## F on O's site in amorphous In-Ga-Zn oxide (In:Ga:Zn = 5:1:6), at an O site originally bonded to Ga at 1.84 Å, In at 2.06 Å, In at 2.16 Å
HISS results
remark: a learned potential made the glass; not checked against measurements; one site in one model; includes a lasting rearrangement of the glass
transition level below conduction band (+1/-1): -0.62 eV

## monoclinic zirconium(IV) oxide, V_O center, charge -1, spin 1/2, on the O site with 4 Zr at a mean 2.21 Å, about C1 symmetry, nucleus: Zr with 6 O at 2.07 to 2.26 Å, 3.43 Å from the atom with the most spin
r2SCAN on HSE06 geometries results
remark: hardly checked against measurements for such a metal; much of the isotropic part may be the PAW potential's error; the isotropic part is numerically unsure by about 3 MHz; the orbital term is left out, and may be large; the isotropic part lacks core polarization; in a test radical the isotropic part was over 25% off the all-electron value
isotropic ⁹¹Zr hyperfine coupling a: -19.2 MHz

## clean (100)-oriented TiN surface, reaction [C2H3O2]* + Ru(C6H6)(chd) → [C2H3O2]Ru(C6H6)* + chd (Ru(C6H6)(chd) = (benzene)(1,3-cyclohexadiene)ruthenium) at a full inhibitor layer of acetic acid (bound by AcOH → C2H3O2* + ½ H2; 5.6 per nm²), 10 Pa gas pressure, 1.78 nm² cell
transition-state theory on r2SCAN+rVV10 results
remark: not checked against measurements; a higher saddle may lie on the way; a spectator ligand has slipped on or left its metal; from a constrained structure, not a true saddle; the constraint may raise the top; with estimated vibrations
log10 of the net rate per site in s⁻¹, ignoring competing reactions (150 °C): -47.4
log10 of the net rate per site in s⁻¹, ignoring competing reactions (250 °C): -38.5
log10 of the net rate per site in s⁻¹, ignoring competing reactions (350 °C): -32.5

## gas-phase dissociative ionization e⁻ + CuCp → Cu + Cp⁺ + 2 e⁻
B2GP-PLYP-D3(BJ)//ωB97X-D3(BJ) results
remark: not checked against measurements
thermochemical threshold energy at 0 K: 10.55 eV

## a-In–Ga–Zn–O with cation ratio In:Ga:Zn = 10:1:1, interstitial H (charge -1)
r²SCAN results
remark: not checked against measurements; a learned potential made the glass; without the cell's charged background, about 0.2 eV higher per unit of positive charge; with the core hole its sign may differ; some sites include a lasting rearrangement of the glass; most sites probably have a lower form
initial-state O 1s binding-energy shift (averaged over the O within 4 Å of the defect, relative to the same atoms without it, mean over 15 sites): -0.08 eV
initial-state O 1s binding-energy shift (averaged over the O within 4 Å of the defect, relative to the same atoms without it, lowest of 15 sites): -0.25 eV
initial-state O 1s binding-energy shift (averaged over the O within 4 Å of the defect, relative to the same atoms without it, highest of 15 sites): 0.09 eV

## Si–N scission by OH⁻(aq) at Si(OH)2-NH in cyclo-Si(OH)2NH(SiH2NH) (Si3N4 cluster model), extra explicit waters: 3, etchant: 1 M, mechanism: associative
ωB97M-V/SMD//B3LYP-D4 results
remark: this method missed its lab check; ωB97M-V's Si-N barriers are far below those from measured etch rates
gas-phase electronic part of the Gibbs energy barrier at 25 °C: 29.4 kJ/mol
continuum solvation part of the Gibbs energy barrier at 25 °C: 15.9 kJ/mol
zero-point part of the Gibbs energy barrier at 25 °C: -6.1 kJ/mol
thermal enthalpy part of the Gibbs energy barrier at 25 °C: -2.1 kJ/mol
entropic (-TΔS) part of the Gibbs energy barrier at 25 °C: 4.7 kJ/mol

## W(110) (clean surface), reaction WCl5 → WCl4* + Cl* at a full inhibitor layer of (dimethylamino)trimethylsilane (bound by SiMe3(NMe2) → SiC5H14N* + ½ H2; 2.0 per nm²), 10 Pa gas pressure, 1.48 nm² cell
transition-state theory on rev-vdW-DF2//r2SCAN+rVV10 results
remark: not checked against measurements; from a constrained structure, not a true saddle; other bonds change too; the inhibitors move aside, over an unknown barrier; the product can fall back, so it assumes a further step that takes 1 s; with estimated vibrations
log10 of the net rate per site in s⁻¹, ignoring competing reactions (250 °C): 0.5
log10 of the net rate per site in s⁻¹, ignoring competing reactions (400 °C): 0.4
log10 of the net rate per site in s⁻¹, ignoring competing reactions (550 °C): 0.3

## Pt(111) (clean surface), reaction Mo(NMe2)4 → C8H23MoN4* + H* (by C-H scission; Mo(NMe2)4 = tetrakis(dimethylamido)molybdenum), lateral cell area: 1.07 nm²
r2SCAN+rVV10 results
remark: this method missed its lab check on barriers
activation barrier (from the adsorbed state): 0.86 eV

## HCl-treated Al2O3(0001) (alpha phase, bare before treatment, 5.1 molecules adsorbed per nm²), lateral cell area of 1.37 nm²
r2SCAN+rVV10 results
mean Bader charge before the modification (surface Al bonded to 1 Cl of the added atoms): 2.55 e
mean Bader charge after the modification (surface Al bonded to 1 Cl of the added atoms): 2.55 e
mean length of the intact back bonds to O before the modification (surface Al bonded to 1 Cl of the added atoms): 1.687 Å
mean length of the intact back bonds to O after the modification (surface Al bonded to 1 Cl of the added atoms): 1.785 Å

## a-InGaZnO4 obtained at a quenching rate of 270 K ps⁻¹, O atom (neighbours Ga at 1.83 Å (which has 4 O), Zn at 2.07 Å (4 O), In at 2.19 Å (5 O), In at 2.40 Å (6 O)), sample from quench run 2, no defects, structurally rearranged to lower energy, line broadening of 1 eV, absolute energy scale set by the measured peak of ZnO
r2SCAN with a full core hole results
remark: such values missed their lab check; a learned potential made the glass
onset of the O K-edge absorption (where the cross-section reaches 0.25 Mb): 532.05 eV
centroid of the O K-edge absorption (over 528 to 548 eV): 538.49 eV
peak energy of the O K-edge absorption (1st of 3 peaks): 533.9 eV
peak energy of the O K-edge absorption (2nd of 3 peaks): 537.9 eV
peak energy of the O K-edge absorption (3rd of 3 peaks): 544.3 eV

## delta-zirconium(II) hydride (Fm-3m), cell and coordinates from the r²SCAN meta-GGA
GGA-PBEsol results
remark: the lattice has imaginary phonons at 295 K in one or more functionals
ballistic conductance per area (across the (001) plane): 0.541 ×10¹⁵ S/m²
ballistic conductance per area (across the (110) plane): 0.566 ×10¹⁵ S/m²
ballistic conductance per area (across the (111) plane): 0.576 ×10¹⁵ S/m²

## Ba-doped tetragonal (P42/nmc) ZrO2 with Ba on 6.25% of cation sites and compensating vacancies on 3.12% of O sites, on a (111) polar-phase template at +2% epitaxial strain, in its own energetically favored orientation, one Zr30Ba2O62 quasirandom configuration
r2SCAN+rVV10 results
remark: this method missed its lab check; the tetragonal cell is distorted, and is tetragonal only on average
mean static permittivity (at fixed strain): 51.1
static permittivity normal to the film (at fixed strain, with its fourfold axis at about 55° to the film's normal): 28.9
lowest principal static permittivity (at fixed strain): 25.2
middle principal static permittivity (at fixed strain): 35.9
highest principal static permittivity (at fixed strain): 92.2

## cubic gallium monoarsenide (GaAs) (F-43m), compressed along the [111] axis, cell otherwise free to relax
RPBE results
remark: not checked against measurements; in r2SCAN an instability sets in before the peak
ideal compressive strength (first peak of the true stress): 19.2 GPa
engineering compressive strain at the peak stress: 20 %

## cubic indium monophosphide (InP) (F-43m), constant hydrostatic P = 8 GPa, tension ∥ [100], other σ_ij relaxed, σ and ε referenced to the state under P alone
HSE06 on r2SCAN geometries results
remark: not checked against measurements; in r2SCAN an instability sets in before the peak
ideal tensile strength (estimated at r2SCAN's peak strain): 24.7 GPa

## bare CoSi2(111) slab whose topmost trilayer is Si–Co–Si, F atom (bonded to C; one of 2 alike) of intact adsorbed CF2, surface concentration Γ = 0.91 nm⁻²
r2SCAN on r2SCAN+rVV10 geometries results
remark: at best metastable, as a reacted form is lower
Bader charge of F (ground state): -0.67 e
Bader charge of F (with the core hole, counting its charge): 0.01 e
adsorbate's gain of Bader electrons with the core hole (which overstates the charge transfer): 0.65

## polar o-Hf0.5Zr0.5O2 with 6.25% of the cations replaced by Ga and 1.56% of the O sites left vacant as compensation, (111)-oriented film, ε = 0% (biaxial), one Hf15Zr15Ga2O63 special quasirandom structure, monodomain, x1 along the long cell axis, x3 along P referenced to fluorite
r2SCAN+rVV10 results
remark: not checked against measurements
elastic constant C44: 76 GPa
elastic constant C55: 69 GPa
elastic constant C66: 108 GPa

## vacant O site near the boundary between SiO2 and GaN(1-100), layer: amorphous SiO2, distance from interface 2: 1.4 Å, bonded atoms: 2 Si
TASK results
remark: one site in one model; shallow levels aren't counted
stable charge with the Fermi level at the VBM of GaN: 2 e
stable charge with the Fermi level at the CBM of GaN: 0.00 e

## the reaction Ti(CH3NCH2)* → Ti* + CH3NCH2* on Si-terminated C49-TiSi2(021) (axes a < c < b)
harmonic transition-state theory on rev-vdW-DF2 results
remark: this method missed its lab check on barriers; the surface itself rearranges
log10 of the forward rate constant in s⁻¹ (200 °C): -0.5
log10 of the forward rate constant in s⁻¹ (300 °C): 1.7
log10 of the forward rate constant in s⁻¹ (400 °C): 3.2
log10 of the backward rate constant in s⁻¹ (300 °C, per site at unit coverages): 6.2

## a-In–Ga–Zn–O with cation ratio In:Ga:Zn = 2:1:3, Zn atom (bonded to 4 O at 1.92 to 2.13 Å) (the higher in coupling of 2 such), pristine, quenched model 2
r²SCAN results
remark: such values missed their lab check; a learned potential made the glass
quadrupole coupling C_Q of ⁶⁷Zn: 22.0 MHz
field-gradient asymmetry η: 0.75

## gaseous GeFBr2, name: dibromofluorogermyl radical
ωB97M-V//ωB97X-D3(BJ) results
Br 4p share of the orbital emptied by vertical ionization: 42 %
Ge 4s share of the orbital emptied by vertical ionization: 24 %
Ge 4p share of the orbital emptied by vertical ionization: 23 %
F 2p share of the orbital emptied by vertical ionization: 7 %
root-mean-square radius of the orbital emptied by vertical ionization: 2.0 Å

## adsorbed HCHO on Al/Ir-terminated IrAl(110)
detailed balance with unit sticking on rev-vdW-DF2 results
remark: this method missed its lab check on binding energies
log10 of the desorption rate constant in s⁻¹ (200 °C): 4.0
log10 of the desorption rate constant in s⁻¹ (300 °C): 6.4
log10 of the desorption rate constant in s⁻¹ (400 °C): 8.0

## gaseous CF2CCHC(CF2)OH, at 10 Pa with 100 Pa N2 as the bath gas
unimolecular rate theory on ωB97M-V//PBE0-D3(BJ) results
remark: this method missed its lab check on main-group rates; faster routes may be missing
log10 of an upper bound on the total one-step unimolecular decomposition rate in s⁻¹ (100 °C): -30.1
log10 of an upper bound on the total one-step unimolecular decomposition rate in s⁻¹ (200 °C): -20.2
log10 of an upper bound on the total one-step unimolecular decomposition rate in s⁻¹ (300 °C): -13.7
log10 of an upper bound on the total one-step unimolecular decomposition rate in s⁻¹ (400 °C): -9.2
temperature at which an upper bound on the total one-step unimolecular decomposition rate reaches 0.01 s⁻¹: 655 °C

## 4H-SiC (P63mc), As migration by the vacancy mechanism, path: the lowest for long-range travel within one plane, on Si's site, paired with a vacancy of Si, charge -2
r²SCAN results
remark: a rival form or path lies close; the supercell may bias an open shell's anisotropy; not checked against measurements
lowest principal value of the saddle's elastic dipole less the ground state's orientation average (positive if it expands the crystal): -14.8 eV
middle principal value of the saddle's elastic dipole less the ground state's orientation average (positive if it expands the crystal): -5.0 eV
highest principal value of the saddle's elastic dipole less the ground state's orientation average (positive if it expands the crystal): 12.7 eV

## SiI3N(C(CH3)(NCH3))(CH3)* → SiI2N(C(CH3)(NCH3))(CH3)* + I* on the Co/Si-terminated CoSi(100) surface
r2SCAN+rVV10//rev-vdW-DF2 results
remark: the same calculation in rev-vdW-DF2 missed its lab check; the saddle is mainly another motion than the bond's breaking; the slab's lower magnetic state isn't used
energy of the transition state relative to the gas-phase reactant: -2.08 eV